DFT results

optB86b-vdW run on Heusler LiAg2Sn, (110) face, 9.3 Å film (remark: doubtful: it includes the strain energy of another functional's geometry) finished: surface energy = 0.79 J/m²
r²SCAN run on GeSb2Te4, neutral Sb vacancy (site 2 of 2) in a sheet, 28-atom cell (remark: doubtful: the moment doesn't fit the electron count, so bands are partly filled on this k-mesh) finished: calculated widest gap near the Fermi level = 0.794 eV, calculated gap between filled and empty levels = 0.000 eV
PBEsol run on trigonal lithium metaniobate, (11-20) face, 7.7 Å film finished: ionization potential = 7.20 eV
PET-MAD-S 1.6 (machine-learned potential) run on ordered In0.5Al0.5N [P3m1] finished: volume = 12.9 Å³ per atom
MS2 run on zinc-blende GaAs [F-43m], (110) surface, 16.0 Å film finished: electron affinity = 4.08 eV [observed: electron affinity = 4.07 eV (single crystal, (110) face, photoelectric threshold minus gap)]
PBE run on metallic silver, neutral Ag self-interstitial (Ag_i), 27-atom cell finished: largest shift of a host atom = 0.406 Å
PBEsol run on α′-Ag3In, Zn substitutional on In (ZnIn), 1 in 8 finished: substitution energy = 0.11 eV
PBE run on TiHfCN [R3m], (11-20) face, 9.5 Å film finished: work function = 3.30 eV
HSE06@PBE run on ordered BiSbSe1.5Te1.5, sheet finished: calculated widest gap near the Fermi level = 1.117 eV, calculated gap between filled and empty levels = 1.117 eV
PBE run on HfZr3O8 [I-42m], neutral H interstitial, 24-atom cell finished: largest shift of a host atom = 0.505 Å
PBEsol run on ordered In0.2Al0.3Ga0.5N [Pm] finished: energy of mixing from InAl4N5 and InGa4N5 in the R-3m structure = 16.13 meV/atom
PBEsol run on ScCuS2 (scandium copper sulfide) [P3m1], (11-20) face, 3.7 Å film finished: electron affinity = 3.76 eV